With r2SCAN shifted to the HSE06 gap, we obtain for MgTiO3 (magnesium metatitanate) (No. 2) a refractive index at 589 nm at 35° to the c axis of 1.73, a refractive index at 589 nm in a direction 46° from the b axis of 1.82 and a refractive index at 589 nm in a direction 45° from the b axis of 1.92.
Calculations on F3 O4 S1 V1 (No. 60) with r2SCAN+rVV10 shifted to the HSE06 gap yield a n (E ∥ a, λ = 589 nm) of 1.92, a nb(589 nm) of 2.88 and a c-axis refractive index at 589 nm of 2.11.
Calculations on potassium silver magnesium fluoride (KAgMgF4) (No. 107) with r2SCAN shifted to the HSE06 gap yield a n(E ⊥ c) at 589 nm of 1.52 and a c-axis refractive index at 589 nm of 1.51.
Calculations on bismuth scandium rhodium oxide (Bi2ScRhO6) (No. 14) with r2SCAN shifted to the HSE06 gap yield a c-axis refractive index at 589 nm of 2.61, a nb(589 nm) of 2.64 and a RI (589 nm, ⊥ bc plane) of 2.66.
With r2SCAN shifted to the HSE06 gap, we obtain for rubidium gallium hydride (RbGaH2) (No. 62) a n (E ∥ a, λ = 589 nm) of 2.04, a nb(589 nm) of 3.97 and a c-axis refractive index at 589 nm of 2.01.
With r2SCAN+rVV10 shifted to the HSE06 gap, we obtain for cerium cadmium bromide (CeCdBr6) (No. 12) a nb(589 nm) of 2.23, a refractive index at 589 nm at 53° to the c axis of 2.34 and a real part of the refractive index at 589 nm with the electric field 33° off the a axis of 2.40.
With r2SCAN shifted to the HSE06 gap, we obtain for potassium sodium zinc fluoride (K3NaZn2F8) (No. 164) a n(E ⊥ c) at 589 nm of 1.39 and a c-axis refractive index at 589 nm of 1.41.
Calculations on KMgAlH6 (P312) with r2SCAN shifted to the HSE06 gap yield a n(E ⊥ c) at 589 nm of 1.73 and a c-axis refractive index at 589 nm of 1.67.
With r2SCAN+rVV10 shifted to the HSE06 gap, we obtain for potassium lanthanum erbium selenide (K3LaEr2Se6) (No. 12) an index of refraction at 589 nm for light polarized perpendicular to the ab-plane of 2.29, a nb(589 nm) of 2.46 and a n (E ∥ a, λ = 589 nm) of 2.46.
Calculations on C15H9Br2NO3 (No. 2) with r2SCAN+rVV10 shifted to the HSE06 gap yield a refractive index at 589 nm in a direction 39° from the b axis of 1.74, a real part of the refractive index at 589 nm with the electric field 51° off the a axis of 2.02 and a refractive index at 589 nm at 24° to the c axis of 2.43.
With r2SCAN+U shifted to the HSE06 gap, we obtain for LuFeO3 (P63cm) a n(E ⊥ c) at 589 nm of 2.17 and a c-axis refractive index at 589 nm of 2.23.
With r2SCAN shifted to the HSE06 gap, we obtain for Cl2 O3 Si1 Sr2 (No. 87) a n(E ⊥ c) at 589 nm of 1.72 and a c-axis refractive index at 589 nm of 1.70.